First-principles data

We ran r²SCAN+rVV10 on the (210) surface of LaN (P4/nmm) and found that its surface energy per unit area is 1.08 J/m².
We ran r²SCAN on the Al3Ru4Mg2(001) surface (I4/mmm) and found that its surface energy per unit area is 0.55 J/m².
When the (011) surface of KLa2Te3 (Immm) is calculated with r²SCAN+rVV10, the surface energy per unit area is 0.54 J/m².
We ran r²SCAN on the Ga2Pt2Mg3Na(0001) surface (P3m1) and found that its surface energy per unit area is 0.36 J/m².
When the HfAgSbSe4(110) surface (P4_122) is calculated with r²SCAN, the surface energy per unit area is 0.33 J/m².
When the Ag2Rb4H3I4F5(10-2) surface (P1) is calculated with r²SCAN+rVV10, the surface energy per unit area is 0.25 J/m².
We ran r²SCAN on the IrRhP(102) surface (P4/nmm) and found that its surface energy per unit area is 2.13 J/m².
We ran r²SCAN on the Co4YB(11-20) surface (P6/mmm) and found that its surface energy per unit area is 2.21 J/m².